Calculations on AlBN2 (space group P-62m, No. 189) with DFT-HSE06 yield a computed band gap of 3.76 eV. With PBE+D3(BJ), we obtain for ZrTiS4 (space group P-6m2) a computed band gap of 0.00 eV.